Formula	Case	Theory	Bond length from Ru to the ligand's sulfuryl O [Å]	Shortest Ru–OH2 bond length [Å]	Greatest ruthenium–oxygen bond length to an aqua ligand [Å]
[Ru(CH3O3S)(H2O)5]²⁺ complex in water	octahedral, doublet, ligand bound by 1 sulfuryl O; ligand, in any protonation state: methanesulfonate	B3LYP-D4/C-PCM with no outer waters	2.005	2.030	2.095